Computed values

crystal	symmetry	system	functional	remark	defect–defect interaction energy (negative if attractive) [eV]
Al5Ga2GeSb8	C2	dopants on mutually distant sites	PET-OMAD-S+D3(BJ) (machine-learned potential)	-	0.180
Al3GaIn5As9	P1	intermediate pair configuration	r²SCAN0	doubtful: it includes the strain energy of another functional's geometry	0.089
ReMg7P4N12	P1	intermediate pair configuration	PBEsol0	doubtful: it includes the strain energy of another functional's geometry	-2.267
Nb4TaSr2CO8	Imma	two dopants in close proximity	DFT-PBEsol	doubtful	1.224
IrY4Si7	Cmmm	two dopants in close proximity	MACE-MPA-0 (machine-learned potential)	-	2.106
BiPt8PdSc2	I4/mmm	intermediate pair configuration	BEEF-vdW	doubtful: it includes the strain energy of another functional's geometry	0.002
Sn16Ga2Ag9	Cm	dopants on mutually distant sites	AM05	doubtful: it includes the strain energy of another functional's geometry	-0.207
Ga9Au2Cu10Mg3Ca6	P2	dopants on mutually distant sites	SevenNet-l3i5 (machine-learned potential)	-	-0.327